Computed values

conversion of adsorbed CH2C(O)CHCHCH and adsorbed oxygen into adsorbed CH2C(O)CHCCH and adsorbed OH on Mo(110) by harmonic transition-state theory on rev-vdW-DF2 (remark: this method missed its lab check on barriers) → log10(k_f/s⁻¹) at 200 °C, per site at unit coverages -2.4, log10(k_f/s⁻¹) at 300 °C, per site at unit coverages 0.3, log10(k_f/s⁻¹) at 400 °C, per site at unit coverages 2.3, log10(k_rev/s⁻¹) at 300 °C, per site at unit coverages 5.9
conversion of adsorbed CCHCH(O)CHCHC and adsorbed oxygen into adsorbed CCHCHC(O)CHC and adsorbed OH on Ru(10-15) by harmonic transition-state theory on rev-vdW-DF2 (remark: this method missed its lab check on barriers; a much lower path may exist) → log10(k_f/s⁻¹) at 200 °C, per site at unit coverages -8.7, log10(k_f/s⁻¹) at 300 °C, per site at unit coverages -4.8, log10(k_f/s⁻¹) at 400 °C, per site at unit coverages -2.0, log10(k_rev/s⁻¹) at 300 °C, per site at unit coverages -8.4